{"formula": "interstitial H in non-crystalline In-Sn oxide of metal ratio In:Sn = 9:1", "case": "153-atom supercell, sample 4", "xc": "HISS", "remark": "a learned potential made the glass; not checked against measurements", "transition level below conduction band (+1/-1, between each charge's most stable site, counting only the hydride at -1) [eV]": -1.00, "transition level below conduction band (+1/-1, between each charge's most stable site) [eV]": -0.89}
{"formula": "one Cl atom replacing one O atom in amorphous Ga-Zn oxide (Ga:Zn atomic ratio 1:5)", "case": "on a host O site, original nearest neighbours Ga (1.80 Å), Ga (1.82 Å) and Zn (1.96 Å)", "xc": "DFT-HSE06", "remark": "a learned potential made the glass; not checked against measurements; one site in one model; one of its charges may have a lower form; the ion has left its site, so it's more like an interstitial near a neutral vacancy; includes a lasting rearrangement of the glass", "transition level below conduction band (+1/-1) [eV]": -0.47}
{"formula": "interstitial O in non-crystalline Ga-Zn oxide of metal ratio Ga:Zn = 1:2", "case": "where the defect of charge 0 is a peroxide species, first O coordinated to Ga at 1.86 Å and Zn at 2.09 Å, second to Zn at 1.91 and 2.12 Å", "xc": "HISS", "remark": "a learned potential made the glass; not checked against measurements, and a related check on crystals missed; a single hole may be bound too weakly; one site in one model; includes a lasting rearrangement of the glass; a lower form of another sort isn't counted", "transition level below conduction band (0/-1) [eV]": 1.36, "transition level below conduction band (-1/-2) [eV]": 2.04, "transition level above valence band (0/-1) [eV]": 2.30, "transition level above valence band (-1/-2) [eV]": 1.61}
{"formula": "interstitial H in amorphous In-Mg-Zn oxide (In:Mg:Zn = 3:1:2)", "case": "mean over sites", "xc": "HSE06 (relaxed in HSE06)", "remark": "a learned potential made the glass; not checked against measurements; the RPA puts such levels lower in energy", "transition level below conduction band (+1/-1, counting only the hydride at -1) [eV]": -0.98}
{"formula": "chlorine-on-oxygen substitutional defect in amorphous indium-gallium-zinc oxide (In:Ga:Zn molar ratio of 2:3:1)", "case": "former O site (originally 2 × Ga at 1.88/2.02 Å, 1 × Zn at 2.12 Å, 1 × In at 2.22 Å)", "xc": "HSE06 (relaxed in HSE06)", "remark": "a learned potential made the glass; not checked against measurements; one site in one model; one of its charges may have a lower form; includes a lasting rearrangement of the glass", "transition level below conduction band (+1/-1) [eV]": -0.73}
{"formula": "ordered Sc₀.₁₂₅Al₀.₈₇₅N", "sg": "No. 8", "case": "phosphorus in an interstitial position, chemically ordered alloy", "xc": "r2SCAN with HSE06 band edges", "remark": "a lower state may be missing; not converged with the cell's size; the host's gap may be too narrow", "transition level below conduction band (0/-1) [eV]": 1.96}
{"formula": "ordered Ge₀.₂₅Si₀.₇₅", "sg": "No. 115", "case": "arsenic in an interstitial position, chemically ordered alloy", "xc": "DD-RSH-CAM", "remark": "a lower state may be missing; a charge may not be stable; this method missed its lab check", "transition level below conduction band (0/-1) [eV]": 0.30}
{"formula": "oxygen interstitial (O_i) in a-In-Ga-Zn-O with In:Ga:Zn = 1:1:2", "case": "site whose relaxed q = 0 state is a peroxy group, bonds in Å: first O to Ga 1.93 and Zn 2.04, second O to Ga 1.89 and Zn 1.97", "xc": "DFT-r2SCAN", "remark": "a learned potential made the glass; not checked against measurements, and a related check on crystals missed; a single hole may be bound too weakly; one site in one model", "transition level below conduction band (-1/-2) [eV]": 0.84, "transition level above valence band (-1/-2) [eV]": 0.48}
{"formula": "interstitial H in non-crystalline In-Sn oxide of metal ratio In:Sn = 5:1", "case": "155-atom supercell, sample 6", "xc": "DD-PBE0", "remark": "a learned potential made the glass; not checked against measurements", "transition level below conduction band (+1/-1, between each charge's most stable site, counting only the hydride at -1) [eV]": -1.28, "transition level below conduction band (+1/-1, between each charge's most stable site) [eV]": -1.07}
{"formula": "sinoite (disilicon dinitride oxide)", "case": "bismuth dopant on a silicon site", "xc": "DD-RSH-CAM", "remark": "spin-orbit coupling matters here, and is left out; a charge may not be stable; an unsure finite-size correction; the carriers may be the host's own; the host's gap may be too wide; this method missed its lab check", "transition level below conduction band (-4/-5) [eV]": 0.25}
{"formula": "hydrogen interstitial (H_i) in a-In-Ga-Sn-O with In:Ga:Sn = 4:1:1", "case": "sample average", "xc": "HISS", "remark": "a learned potential made the glass; not checked against measurements", "transition level below conduction band (+1/-1, between each charge's most stable site, counting only the hydride at -1) [eV]": -0.97}
{"formula": "interstitial O in amorphous In-Ga-Zn oxide (In:Ga:Zn = 4:1:1)", "case": "at a site where it rests at charge 0 as a peroxide ion, with O bonded to Zn at 2.08 Å, In at 2.16 Å, and O bonded to In at 2.18 Å, In at 2.31 Å, Zn at 2.36 Å", "xc": "HSE06 (relaxed in HSE06)", "remark": "a learned potential made the glass; not checked against measurements, and a related check on crystals missed; one site in one model", "transition level below conduction band (-1/-2) [eV]": 1.10, "transition level above valence band (-1/-2) [eV]": 1.17}
{"formula": "hydrogen interstitial (H_i) in a-In-Sn-Zn-O with In:Sn:Zn = 1:1:1", "case": "sample average", "xc": "HSE06 (relaxed in HSE06)", "remark": "a learned potential made the glass; not checked against measurements; the RPA puts such levels lower in energy; some of its traps are shallow in r2SCAN, and may ionise in a larger cell", "transition level below conduction band (+1/-1, between each charge's most stable site) [eV]": -0.70}
{"formula": "substitutional Nb on the N site (Nb_N) in freestanding monolayer h-BN", "xc": "DFT-HSE06", "remark": "the same atoms are lower as another defect; the conduction band edge is a weakly bound state; such values missed their lab check", "transition level below conduction band (+1/0) [eV]": 3.91, "transition level below conduction band (0/-1) [eV]": 1.35}
{"formula": "interstitial O in non-crystalline In-Ga oxide of metal ratio In:Ga = 1:2", "case": "at a site where it relaxes in charge state 0 to a peroxide ion, with O–Ga bonds of 1.91 and 1.94 Å on one O and 1.99 and 2.03 Å on the other", "xc": "HISS", "remark": "a learned potential made the glass; not checked against measurements, and a related check on crystals missed; one site in one model; includes a lasting rearrangement of the glass", "transition level below conduction band (0/-2) [eV]": 1.55}
{"formula": "interstitial H in loosely packed, low-density amorphous InGaZnO₄ (5.24 g/cm³)", "case": "mean value over the sites", "xc": "DD-PBE0", "remark": "a learned potential made the glass; not checked against measurements; some of its traps are shallow in r2SCAN, and may ionise in a larger cell", "transition level below conduction band (+1/-1) [eV]": 0.04, "transition level below conduction band (+1/-1, after any downhill hop at each charge) [eV]": 0.04}
{"formula": "F on O's site in amorphous Ga-Zn oxide (Ga:Zn = 2:1)", "case": "at an O site originally bonded to Ga at 1.83 Å, Ga at 1.84 Å, Zn at 2.02 Å", "xc": "HISS", "remark": "a learned potential made the glass; not checked against measurements; one site in one model", "transition level below conduction band (+1/-1) [eV]": -0.40}
{"formula": "interstitial O in amorphous In-Ga-Zn oxide (In:Ga:Zn = 1:2:1)", "case": "at a site where it rests at charge 0 as a peroxide ion, with O bonded to Ga at 1.93 Å, Zn at 1.99 Å, and O bonded to Ga at 1.84 Å", "xc": "DFT-HSE06", "remark": "a learned potential made the glass; not checked against measurements, and a related check on crystals missed; a single hole may be bound too weakly; one site in one model", "transition level below conduction band (0/-1) [eV]": 0.81, "transition level below conduction band (-1/-2) [eV]": 1.52, "transition level above valence band (0/-1) [eV]": 2.06, "transition level above valence band (-1/-2) [eV]": 1.34}
{"formula": "Al₇BN₈", "sg": "No. 8", "case": "vanadium dopant on an aluminum site, ordered alloy, Wyckoff position 4b, coordinated by 4 N at an average distance of 1.90 Å", "xc": "DD-RSH-CAM", "remark": "less sure for a partly filled d or f shell; a charge may not be stable; the carriers may be the host's own; this method missed its lab check", "transition level below conduction band (-3/-4) [eV]": 0.04}
{"formula": "one F atom replacing one O atom in amorphous In-Zn oxide (In:Zn atomic ratio 2:1)", "case": "site: O, original bond lengths: O–Zn 1.89 and 1.98 Å, O–In 2.15 and 2.18 Å", "xc": "HISS", "remark": "a learned potential made the glass; not checked against measurements; one site in one model; one of its charges may have a lower form; includes a lasting rearrangement of the glass", "transition level below conduction band (+1/-1) [eV]": -1.11}
{"formula": "O₂ interstitial in amorphous In-Ga oxide with a cation ratio of In:Ga = 1:5", "case": "void-adjacent site where it sits as triplet O₂ in charge state 0, neither O bonded to a metal", "xc": "DFT-r2SCAN", "remark": "a learned potential made the glass; not checked against measurements, and a related check on crystals missed; one site in one model", "transition level below conduction band (0/-2) [eV]": 0.57, "transition level below conduction band (0/-1) [eV]": 0.29, "transition level below conduction band (-1/-2) [eV]": 0.86}
{"formula": "F on O's site in amorphous In-Ga-Zn oxide (In:Ga:Zn = 1:3:2)", "case": "mean over sites", "xc": "HSE06 (relaxed in HSE06)", "remark": "a learned potential made the glass; not checked against measurements; some of its traps are shallow in r2SCAN, and may ionise in a larger cell", "transition level below conduction band (+1/-1) [eV]": -0.33}
{"formula": "O vacancy with one H inside, in amorphous InYO (cation ratio In:Y = 5:1)", "case": "mean value over the sites", "xc": "DFT-r2SCAN", "remark": "a learned potential made the glass; not checked against measurements; the RPA puts such levels lower in energy; some of its traps are shallow in r2SCAN, and may ionise in a larger cell", "transition level below conduction band (+1/-1) [eV]": -0.86, "transition level below conduction band (+1/-1, after any downhill hop at each charge) [eV]": -0.90}
{"formula": "V_O defect in amorphous In-Sb oxide, In/Sb = 5/1", "case": "mean value over the sites", "xc": "DFT-HSE06", "remark": "a learned potential made the glass; not checked against measurements; the RPA puts such levels lower in energy; some of its traps are shallow in r2SCAN, and may ionise in a larger cell; leaves out sites that trap nothing; at some sites another trap is over 1 eV lower", "transition level below conduction band (+2/0) [eV]": -0.41, "transition level below conduction band (+2/0, after any downhill hop at each charge) [eV]": -0.63, "transition level below conduction band (+2/0, with both charges kept at one site) [eV]": -0.26}